HSE06 ΔSCF on r2SCAN+rVV10 geometries run on hydroxylated α-Al₂O₃(0001) (15.3 bridging OH/nm²), Al atom (in AlHO; bonded to O, and to 3 O of the surface) of the adsorbed product of the step (O)2AlCl* + H2O → (O)2Al(OH)* + HCl (earlier: AlCl3 monomer binds at O-H and loses Cl as HCl, then the grafted group loses Cl as HCl to another O-H), θ = 0.73 nm⁻² (remark: its lab check passed, but had no case like this; its calibration, in a metal, may not carry over; the product may have lower forms) finished: Al 2p3/2 core-level binding energy (CLBE, from the surface's pre-adsorption vacuum level, aligned to one measured peak) = 77.42 eV